First-principles data

Formula	Space group	Case	Theory	Remark	Result
B5 In1 P6	Cm, no. 8	-	PET-OMAD-S (machine-learned potential)	without LO-TO splitting	highest zone-center phonon 804 cm⁻¹
O6 Sn2 Ti1 Zr1	P4/mmm, no. 123	-	LDA	-	electron effective mass 0.25 electron masses
AlPS4	P-42c	-	GW (G0W0 from PBE)	-	calculated smallest direct gap 4.455 eV
pyrochlore Y₂Mn₂O₇	-	-	PBEsol	-	largest spin moment on one atom 2.452 μB; Poisson's ratio (Hill average) 0.270; longitudinal speed of sound in a polycrystal 8.082 km/s; transverse speed of sound in a polycrystal 4.539 km/s; elastic Debye temperature 679.2 K
Hf1 O6 Sr2 Ti1	Amm2, no. 38	ε_biax = +3% in the (001) plane	BLYP+U	doubtful	hole mass (harmonic mean over directions) 1.576 m_e
Ba2 Hf1 O6 Zr1	P4/mmm, no. 123	pressurized to 8 GPa	r2SCAN	-	volume 14.1 Å³ per atom
cubic Laves phase ZrCo₂	-	alternating spin-up and spin-down (001) planes	rSCAN	-	density of states within about 0.2 eV of the Fermi level 1.027 states/eV per atom; largest spin moment on one atom 0.950 μB
body-centered cubic Ti	-	-	r2SCAN	doubtful: the cell is unstable against strain in DFT	elastic constant C11 86.71 GPa; elastic constant C12 123.2 GPa; elastic constant C44 43.12 GPa
As1 Cl6 Cu1 K2	Fm3̄m, no. 225	-	PBEsol	-	lowest optical phonon at the zone centre (negative if imaginary) -43.98 cm⁻¹
AlTe	-	sheet	r2SCAN	-	ionization energy 5.00 eV
Fe1 Ni1 Pd1	Imm2, no. 44	under uniaxial strain of -1% in the [010] direction	PBEsol	-	magnetic moment 1.24 μB per atom
ordered Si₂.₂₅Ge₀.₇₅N₄	P1, no. 1	-	GFN1-xTB (tight binding)	-	electron effective mass 0.91 electron masses